- trigonal strontium calcium arsenide SrCa2As2 (P-3m1), on the lattice of SrCa2P2: rMGGAC (remark: doubtful: the run may have ended in a false, metastable or unconverged electronic or spin state) theoretical VBM–CBM gap 2.20 eV
- cubic titanium iron cobalt silicide TiFeCoSi (F-43m): BLYP theoretical VBM–CBM gap 0.00 eV
- D022 Pd3In, at 5 GPa: vdW-DF2 theoretical VBM–CBM gap 0.00 eV
- PtLiAgSb (F-43m), on the lattice of PtPdAgSb: hybrid DFT (HSE06) theoretical VBM–CBM gap 0.00 eV